Relaxed structures from a DFT study of Mg at the coincidence interface of Cu(111) with C-terminated 3C-SiC(-1-1-1)

They can include metastable forms and reference structures, such as a clean host or a free molecule. Learned potentials proposed many of the starting structures, and made any amorphous part.

A slab (C36Cu90MgSi36, net moment 6 μB), relaxed in r2SCAN with the first 31 atoms held:
163
Lattice="8.8487 2.1895 0 -6.3205 6.5684 0 0 0 35.66" pbc="T T F"
C 0.001 0 13.914
C 5.888 1.47 13.917
C -2.095 2.189 13.915
C 0.859 2.925 13.917
C 3.794 3.649 13.915
C -1.263 5.109 13.92
C 1.683 5.848 13.915
C 4.634 6.553 13.917
C -3.376 7.29 13.915
Si -0.4 1.71 14.564
Si 2.542 2.425 14.586
Si 5.479 3.177 14.586
Si -2.523 3.885 14.578
Si 0.427 4.629 14.578
Si 3.36 5.345 14.586
Si -4.638 6.062 14.564
Si -1.692 6.812 14.578
Si 1.25 7.555 14.564
Cu 0.001 0 16.609
Cu 1.297 2.202 16.744
Cu 6.296 2.211 16.744
Cu 3.789 6.535 16.744
Cu -1.202 2.198 16.786
Cu 3.759 2.184 16.779
Cu 2.542 4.412 16.779
Cu 5.08 4.352 16.779
Cu -3.814 6.511 16.786
Cu 1.227 6.617 16.786
Cu -2.509 4.326 16.877
Cu 0.038 4.421 16.877
Cu -1.317 6.58 16.877
Mg 4.215 1.946 4.966
C 2.982 0.761 6.315
C 5.858 1.472 6.316
C 3.804 3.607 6.315
C 0.853 2.918 6.542
C -4.213 4.38 6.498
C 6.737 4.373 6.542
C -1.265 5.118 6.542
C 1.688 5.84 6.497
C -6.319 6.567 6.497
Si -0.419 1.699 6.947
Si -2.531 3.894 6.949
Si 0.426 4.627 6.949
Si 3.389 5.289 6.866
Si -4.586 6.128 6.866
Si 1.202 7.56 6.866
Si 2.555 2.426 6.968
Si 5.46 3.144 6.968
Si -1.691 6.838 6.969
C 3.376 5.345 8.846
C -4.628 6.088 8.845
C 1.258 7.544 8.845
C -0.42 1.702 8.894
C 2.531 2.433 8.892
C 5.477 3.16 8.892
C -2.527 3.892 8.895
C 0.424 4.625 8.895
C -1.686 6.814 8.892
Si 2.951 7.055 9.438
Si 1.273 1.212 9.482
Si 4.213 1.946 9.502
Si 7.16 2.668 9.482
Si -0.84 3.407 9.494
Si 2.117 4.138 9.484
Si 5.051 4.861 9.484
Si -2.953 5.602 9.485
Si 0.001 6.336 9.485
C 1.266 1.214 11.394
C 4.211 1.946 11.406
C 7.166 2.674 11.394
C -0.837 3.407 11.399
C 2.111 4.142 11.396
C 5.058 4.864 11.396
C -2.952 5.591 11.396
C 0.001 6.33 11.396
C 2.951 7.055 11.371
Si 5.898 1.464 12.014
Si -2.101 2.189 12.01
Si 0.852 2.92 12.01
Si 3.794 3.65 12.014
Si -1.263 5.111 12.015
Si 1.686 5.847 12.006
Si 4.63 6.565 12.006
Si -3.372 7.292 12.013
Si 2.531 8.754 11.997
Cu 0.017 1.45 18.83
Cu -5.069 5.825 18.829
Cu 1.264 8.043 18.83
Cu 2.538 1.445 18.869
Cu 5.059 1.477 18.889
Cu -1.25 3.643 18.9
Cu 1.282 3.635 18.89
Cu 3.793 3.646 18.887
Cu 6.326 3.66 18.87
Cu -2.535 5.825 18.901
Cu -0.003 5.848 18.901
Cu 2.516 5.833 18.869
Cu 5.039 5.827 18.888
Cu 1.262 0.715 20.913
Cu -2.533 2.914 20.944
Cu 0.007 2.902 20.936
Cu 2.535 2.901 20.944
Cu 5.057 2.921 20.944
Cu 7.587 2.915 20.915
Cu -3.806 5.099 20.935
Cu 1.264 5.097 20.944
Cu 3.78 5.099 20.942
Cu -2.526 7.292 20.943
Cu 0.003 7.303 20.936
Cu 2.521 7.295 20.914
Cu -1.264 5.101 20.952
Cu -1.269 2.176 22.996
Cu 1.263 2.169 22.997
Cu 3.792 2.177 23.011
Cu 6.317 2.183 22.996
Cu -2.537 4.371 23
Cu -0.004 4.362 23
Cu 2.521 4.36 23.003
Cu 5.047 4.371 23.005
Cu -3.798 6.558 22.994
Cu -1.264 6.561 23.001
Cu 1.26 6.557 22.992
Cu 3.78 6.558 22.992
Cu 2.522 8.746 22.987
Cu -0.01 1.442 25.059
Cu 2.525 1.446 25.074
Cu 5.05 1.446 25.073
Cu -1.274 3.634 25.06
Cu 1.26 3.626 25.062
Cu 3.784 3.632 25.075
Cu 6.305 3.633 25.06
Cu -5.065 5.828 25.054
Cu -2.535 5.833 25.062
Cu -0.004 5.823 25.06
Cu 2.521 5.821 25.055
Cu 5.045 5.829 25.06
Cu 1.254 8.012 25.054
Cu 1.261 0.713 27.117
Cu -2.539 2.895 27.109
Cu -0.011 2.899 27.11
Cu 7.57 2.899 27.104
Cu -3.799 5.092 27.106
Cu -1.278 5.087 27.111
Cu 1.254 5.081 27.107
Cu 3.783 5.08 27.117
Cu -0.016 7.278 27.119
Cu 2.518 7.276 27.104
Cu 2.536 2.886 27.155
Cu 5.027 2.887 27.154
Cu -2.536 7.301 27.157
Cu 1.228 2.165 29.129
Cu 6.334 2.163 29.127
Cu 2.506 4.379 29.129
Cu 5.056 4.377 29.13
Cu -3.816 6.526 29.129
Cu -1.26 6.523 29.132
Cu -1.285 2.166 29.157
Cu -0.007 4.347 29.159
Cu -2.535 4.364 29.158
Cu 1.252 6.549 29.157
Cu 3.779 6.541 29.155
Cu 2.523 8.734 29.155

A slab (C36Cu90MgSi36, net moment 8.8 μB), relaxed in r2SCAN with the first 31 atoms held:
163
Lattice="8.8487 2.1895 0 -6.3205 6.5684 0 0 0 35.66" pbc="T T F"
C 0.001 0 13.914
C 5.888 1.47 13.917
C -2.095 2.189 13.915
C 0.859 2.925 13.917
C 3.794 3.649 13.915
C -1.263 5.109 13.92
C 1.683 5.848 13.915
C 4.634 6.553 13.917
C -3.376 7.29 13.915
Si -0.4 1.71 14.564
Si 2.542 2.425 14.586
Si 5.479 3.177 14.586
Si -2.523 3.885 14.578
Si 0.427 4.629 14.578
Si 3.36 5.345 14.586
Si -4.638 6.062 14.564
Si -1.692 6.812 14.578
Si 1.25 7.555 14.564
Cu 0.001 0 16.609
Cu 1.297 2.202 16.744
Cu 6.296 2.211 16.744
Cu 3.789 6.535 16.744
Cu -1.202 2.198 16.786
Cu 3.759 2.184 16.779
Cu 2.542 4.412 16.779
Cu 5.08 4.352 16.779
Cu -3.814 6.511 16.786
Cu 1.227 6.617 16.786
Cu -2.509 4.326 16.877
Cu 0.038 4.421 16.877
Cu -1.317 6.58 16.877
C 2.951 0.73 6.502
C -2.106 2.189 6.502
C 0.844 2.919 6.502
C 3.794 3.648 6.502
C -4.212 4.378 6.502
C -1.263 5.108 6.503
C 1.687 5.838 6.502
C -6.319 6.568 6.502
C -0.42 8.027 6.502
Si -0.42 1.703 6.938
Si 2.529 2.433 6.938
Si 5.479 3.162 6.938
Si -2.527 3.891 6.939
Si 0.423 4.622 6.939
Si 3.373 5.351 6.938
Si -4.634 6.081 6.938
Si -1.685 6.811 6.939
Si 1.265 7.541 6.938
C -0.42 1.703 8.881
C 2.529 2.433 8.882
C 5.478 3.161 8.882
C -2.526 3.891 8.883
C 0.423 4.623 8.883
C 3.373 5.352 8.882
C -4.633 6.082 8.881
C -1.685 6.811 8.883
C 1.265 7.541 8.881
Si 1.265 1.216 9.496
Si 4.213 1.945 9.498
Si 7.165 2.676 9.496
Si -0.84 3.406 9.499
Si 2.109 4.137 9.498
Si 5.059 4.864 9.498
Si -2.949 5.593 9.499
Si 0 6.326 9.499
Si 2.951 7.055 9.496
C 1.266 1.216 11.392
C 4.211 1.945 11.394
C 7.165 2.676 11.392
C -0.837 3.407 11.394
C 2.11 4.139 11.394
C 5.061 4.863 11.394
C -2.949 5.591 11.394
C -0.001 6.328 11.394
C 2.951 7.055 11.392
Si 0.001 0 12.016
Si 5.897 1.464 12.024
Si -2.1 2.19 12.023
Si 0.85 2.92 12.024
Si 3.794 3.649 12.024
Si -1.263 5.109 12.029
Si 1.684 5.843 12.023
Si 4.634 6.563 12.024
Si -3.372 7.293 12.023
Cu 0.017 1.451 18.832
Cu -5.072 5.827 18.83
Cu 1.262 8.045 18.833
Cu 2.539 1.445 18.871
Cu 5.059 1.479 18.892
Cu -1.25 3.645 18.9
Cu 1.283 3.634 18.889
Cu 3.794 3.646 18.888
Cu 6.326 3.662 18.87
Cu -2.536 5.827 18.9
Cu -0.003 5.85 18.901
Cu 2.514 5.834 18.869
Cu 5.039 5.829 18.887
Cu 1.261 0.72 20.916
Cu -2.532 2.919 20.943
Cu 0.008 2.907 20.935
Cu 2.537 2.905 20.944
Cu 5.06 2.925 20.95
Cu 7.587 2.919 20.918
Cu -3.809 5.105 20.933
Cu 1.264 5.1 20.944
Cu 3.785 5.103 20.941
Cu -2.526 7.294 20.949
Cu 0.002 7.305 20.944
Cu 2.52 7.294 20.914
Cu -1.264 5.106 20.953
Cu -1.267 2.18 22.993
Cu 1.261 2.174 22.995
Cu 3.793 2.179 23.013
Cu 6.321 2.186 23.006
Cu -2.546 4.38 22.991
Cu -0.005 4.366 22.999
Cu 2.531 4.367 22.995
Cu 5.055 4.374 23.009
Cu -3.803 6.563 23
Cu -1.266 6.562 23.01
Cu 1.257 6.555 23.001
Cu 3.779 6.559 22.995
Cu 2.52 8.738 22.982
Cu -0.007 1.424 25.044
Cu 1.275 3.648 25.046
Cu -1.295 3.652 25.045
Cu 2.513 1.458 25.081
Cu 5.052 1.451 25.076
Cu 3.796 3.643 25.07
Cu 6.325 3.645 25.08
Cu -5.065 5.824 25.063
Cu -2.544 5.84 25.069
Cu -0.01 5.817 25.081
Cu 2.523 5.831 25.064
Cu 5.042 5.834 25.064
Cu 1.254 8.007 25.067
Cu 1.286 0.68 27.138
Cu -2.587 2.895 27.14
Cu 2.56 2.908 27.141
Cu 5.053 2.9 27.136
Cu 7.553 2.865 27.14
Cu -3.798 5.083 27.129
Cu -1.3 5.13 27.142
Cu 1.267 5.138 27.14
Cu 3.767 5.098 27.128
Cu -2.537 7.294 27.137
Cu -0.018 7.278 27.137
Cu 2.527 7.294 27.128
Mg -0.013 2.903 27.188
Cu 3.787 2.169 29.19
Cu 6.301 2.168 29.19
Cu 8.841 2.192 29.173
Cu -2.526 4.349 29.175
Cu 2.498 4.358 29.174
Cu 5.024 4.358 29.182
Cu -3.79 6.539 29.182
Cu -1.275 6.559 29.192
Cu 1.259 6.57 29.183
Cu 3.781 6.553 29.171
Cu -1.304 2.158 29.279
Cu 1.277 2.158 29.278
Cu -0.011 4.392 29.28
